Simulation summary

Formula, Space group, System, Theory, Formation enthalpy [eV]
TmAl3B4O12, R32, "neutral B vacancy (site 1 of 2), 40-atom cell, from the pure elements", DFT (PBEsol), 11.38